* cubic TiIr3(110) on tetragonal SnO2(110): r²SCAN+rVV10 minimum interfacial distance 1.89 Å, interfacial dipole energy -1.76 eV
* rock-salt ZrN [Fm-3m], (100) surface: r²SCAN surface energy γ 1.59 J m⁻²
* C9CoKNi2Y4 [Pmn2_1], partner: Mg(0001): r²SCAN+rVV10 interfacial adhesion work W_adh with Mg(0001) at the r²SCAN+rVV10 level 0.41 J m⁻², r2SCAN+rVV10 wetting ratio with Mg(0001) 0.29, interface energy with Mg(0001) (r2SCAN+rVV10) 0.66 J m⁻²
* Zn/GaP(001) Schottky contact: r²SCAN with HSE06 band edges (remark: this method failed a lab check: a barrier's change between two contacts on one III–V crystal; this method failed a lab check: a barrier's change between two nitrides or other such compounds on Si or Ge) Ec − EF at the interface 1.32 eV, EF − Ev at the interface 0.919 eV